Simulation summary

| Compound | Symmetry | Case | Theory | Magnetic moment [μB/atom] |
|---|---|---|---|---|
| LaCrAs2 | - | (11-20) film, about 8 Å thick (on the ordered crystal's own axes) | DFT (PBEsol) | 0.7 |
| Y4Co3NiSn2 | Cm | - | r2SCAN meta-GGA | 0.3 |
| Mn2NiO8 | P-3 | sheet, 1 layer | r²SCAN+rVV10 | 0.2 |
| molybdenum(IV) oxide | - | thin (111)-oriented layer, t ≈ 8 Å, outermost O atoms replaced with Se | DFT-LDA | 0.2 |